Simulation summary

ZrSnPt6 (space group Fm-3m); PET-OMAD-S (machine-learned potential); polycrystalline shear wave velocity 2.154 km/s; elastic Debye temperature θD 285.4 K
ordered LaP0.25As0.25Sb0.5 (space group P2/m), +0.5% axial strain in the [001] direction; HISS+SOC; density of states within about 0.2 eV of the Fermi energy 0.050 states/eV per atom; E_strain 0.227 meV/atom; uniaxial normal stress (compression negative) 0.453 GPa
Y4Co2Pt2BC (space group I4/mmm); HSE06; density of states within about 0.4 eV of the Fermi energy 0.395 states/eV per atom; highest Gamma-point phonon wavenumber of the calculated cell 823.0 1/cm
Sr2Ag2S2Se (space group C2/m); DD-RSH-CAM+SOC; calculated E_gap 2.35 eV
Be3ZnSe4 (space group P-43m), +1% biaxial strain in the (110) plane; PET-MAD-S 1.6 (machine-learned potential); atomic volume 18.8 Å3/atom
YAl2S3 (space group P-3m1); HSE06; density of states within about 0.2 eV of the Fermi energy 0.280 states/eV per atom; polycrystalline shear modulus in the Voigt-Reuss-Hill approximation 58.47 GPa; polycrystalline Young's modulus (Hill) 143.0 GPa; c11 164.4 GPa; c12 41.28 GPa; c13 54.54 GPa
Ba2LaNbO6 (space group R-3), biaxially strained by -0.8% in the (0001) plane; r2SCAN; lattice constant a 6.109 angstrom; cell parameter along the c axis 14.93 angstrom; density 6.221 g/cm3; mean nearest-neighbour distance 2.177 angstrom; minimum first-shell coordination distance d_min of Nb 2.000 angstrom; longest center-to-vertex distance in the Nb coordination polyhedron 2.000 angstrom
Y2CrN (space group R-3m), biaxially strained by +3% in the (0001) plane; SevenNet-l3i5 (machine-learned potential); E_strain 12.22 meV/atom; average of the two in-plane principal stresses (tension taken as positive) 3.083 GPa